## TiNiCu2 [#11]
DFT-HSE06 results
calculated band gap: 0.00 eV